[PBEsol] Ca3SbBrCl2 in P4/mmm: heat of formation = -1.87 eV per atom
[r²SCAN] HgPb3STe3 in R3m: heat of formation = -0.40 eV per atom
[SevenNet-0 (machine-learned potential)] cadmium hafnate in R-3: heat of formation = -2.56 eV per atom
[revTPSS] Ti-Nb-W-Al compound TiNbWAl in P4mm: heat of formation = -0.23 eV per atom
[r²SCAN+rVV10] VCu3 in Fm-3m: heat of formation = 0.16 eV per atom
[BEEF-vdW] Ta2WVC4 (tantalum tungsten vanadium carbide) in Amm2: heat of formation = -0.15 eV per atom
[r²SCAN] ordered AlP0.8As0.2 in I-4: heat of formation = -0.72 eV per atom
[PET-OMAD-S (machine-learned potential)] GaSc4InN6 (gallium scandium indium nitride) in P3m1: heat of formation = -1.38 eV per atom
[LDA] SrMgZn2Ge2 (strontium magnesium zinc germanide) in P-3m1 (remark: doubtful: it includes the strain energy of another functional's geometry): heat of formation = -0.35 eV per atom
[LDA] Pt2AuCu in P4/mmm (remark: doubtful: it includes the strain energy of another functional's geometry): heat of formation = 0.01 eV per atom
[r²SCAN] Ga3Al4P6Bi in R3m: heat of formation = -0.51 eV per atom
[SOGGA] Ca4Sn6AlZn in P1 (remark: doubtful: it includes the strain energy of another functional's geometry): heat of formation = -0.48 eV per atom